First-principles data

Q: What does r2SCAN+rVV10 give for MoO2Cl2 adsorbed on a full inhibitor layer of hexanethiol (bound by HexSH + OH* → C6H13S* + H2O; 4.5 per nm²), less one molecule per cell, on amorphous Al₂O₃ with 7.2×10¹⁴ OH/cm² (cell footprint 1.11 nm²) (remark: not checked against measurements; includes a rearrangement of the surface; one patch of a glass that a learned potential made; the slab has a lower form)?
A: The molecular adsorption energy (negative if bound) is -0.55 eV.

Task: estimate the RPBE//r2SCAN+rVV10 result for thiophene adsorbed on bare Ru(0001) (1.01 nm² cell) (remark: not checked against measurements).
Answer: molecular adsorption energy (negative if bound) -1.05 eV